## monoclinic Pb2Hf2ZrO8 in C2/m, #12
DFT-r2SCAN results
ρ_calc: 7.995 g/cm3
mean NN distance: 2.115 Å
unit-cell edge length a: 12.38 Å
b-axis lattice constant: 6.407 Å
unit-cell edge length c: 5.530 Å
angle between the a and c axes of the conventional cell: 110.2 °

## In3Al3As4P2 in Cm, at 1.5 GPa
DFT-HSE06 results
calculated Eg^dir: 1.782 eV

## Ti2Nb3Cu5 in P4/mmm
DFT-r2SCAN results
bulk modulus: 159 GPa

## monoclinic PdV2Se6 in C2/m, #12
optPBE-vdW results
density of states within about 0.2 eV of the Fermi energy: 0.688 states/eV per atom

## orthorhombic V2FePt5 in Cmmm, #65
MACE-MPA-0 (machine-learned potential) results
volume per atom: 14.6 Å³/atom

## Cd3HgS4 in R3m, +2% biaxial strain in the (11-20) plane
SevenNet-0 (machine-learned potential) results
volume per atom: 27.0 Å³/atom

## Nb3Zn2 in I4/mmm
SOGGA results
formation energy per atom: 0.06 eV per atom

## tetragonal NbRh2Fe in P4/mmm, #123
DFT-r2SCAN results
volume per atom: 14.7 Å³/atom

## BaIn4O7 in Pmmn
DFT-r2SCAN results
median energy of optical transitions: 8.269 eV

## Au3BiSe4 in C2/m
PET-OMAD-S (machine-learned potential) results
remark: without LO-TO splitting
highest optical phonon frequency at Γ: 213 1/cm

## orthorhombic MgHg2ZnTe4 in Pmm2, #25, -2% uniaxial strain along [001]
DFT-HSE06 results
volume per atom: 33.1 Å³/atom

## Li2SiWO6 in R-3, R-3 order with 100% unlike pairs
DFT-PBEsol results
orientationally averaged electronic relative permittivity εr,∞: 4.134
long-wavelength index of refraction (isotropic average): 2.033
birefringence Δn (ne − no): -0.322

## PdAu4Ag3 in I4/mmm, -1.2% biaxial strain in the (001) plane
DFT-HSE06 results
density of states within about 0.2 eV of the Fermi energy: 0.263 states/eV per atom
strain energy: 1.678 meV/atom
average in-plane normal stress (+ tensile, − compressive): -1.225 GPa

## tetragonal Y3Pd2Cd in P4/mmm, #123
HISS results
density of states within about 0.2 eV of the Fermi energy: 0.647 states/eV per atom

## tetragonal LaPtGaN in P4/nmm, #129
PET-OMat-S (machine-learned potential) results
wavenumber of the lowest-lying optical phonon at the Brillouin zone centre (negative if imaginary): 70.20 1/cm

## orthorhombic BeCu2PbSe4 in Ama2, #40
SevenNet-l3i5 (machine-learned potential) results
volume per atom: 23.1 Å³/atom